Computed values

| compound | symmetry | case | functional | remark | result |
|---|---|---|---|---|---|
| PdCu2Al | No. 216 | - | EAM (force field) | - | lowest optical phonon at the zone centre (negative if imaginary) 144.6 cm⁻¹ |
| Ru2CoCu2Al5 | P4mm | Ni substituting for Co, 1 in 4 | MS-PBEl | doubtful | density of states within about 0.4 eV of the Fermi level 0.359 states/eV per atom; net spin moment of the cell 1.632 μB |
| LaIr4Se8 | No. 166 | point defect I_Se (site 1 of 2), 1 in 16 | PET-OMAD-S (machine-learned potential) | - | substitution energy -0.04 eV |
| Lu2Cu2In (100) surface | No. 127 | 7.2 Å film | r2SCAN | - | mean distance to the nearest neighbour 2.647 Å; distance between the film's outermost nuclei 5.859 Å; shortest distance between two atoms 2.459 Å |